Computed values

- RaLi3Sb2 [C2/m]: hybrid DFT (HSE06) theoretical energy gap 0.48 eV
- NbMo2O6 [P42nm]: hybrid DFT (HSE06) theoretical energy gap 0.98 eV
- RhRuY4 [C2/c]: DFT (r2SCAN) average Y Bader charge 1.29 e, average Ru Bader charge -2.38 e, average Rh Bader charge -2.77 e
- Sn3Zr5Te [P6_3/mcm], 119Sn Mössbauer effect: DFT (r2SCAN) chemical isomer shift of tin relative to SnO2 or CaSnO3 1.69 mm/s, Sn Mössbauer ΔE_Q -0.81 mm/s, EFG tensor eigenvalue V_zz for Sn 9.53 ×10²¹ V/m², asymmetry parameter of the electric field gradient at Sn 0.41
- Li4MnCr3P4O16 [Pm]: r2SCAN+U electron m* (∥ b) 1.1 mₑ, effective mass of electrons at an angle of 3° to the normal of the ab plane 7.4 mₑ, electron effective mass at 3° from the a axis 49 mₑ
- K4GeSiSe6 [P1]: r2SCAN+rVV10 energy separation between the two highest valence bands 0.02 eV
- Pd6MnMg3 [P2_1/m]: DFT (r2SCAN) formation energy per atom -0.58 eV atom⁻¹
- PdF4 [P2_12_12_1]: DFT (r2SCAN) electron density-of-states effective mass 7.0 mₑ, 300 K effective density of conduction-band states N_C 4.7e+20 cm⁻³, splitting between the lowest and second-lowest conduction bands 0.00 eV, effective hole mass 7.3 mₑ, m*_DOS,h 7.0 mₑ, N_V (300 K) 4.7e+20 cm⁻³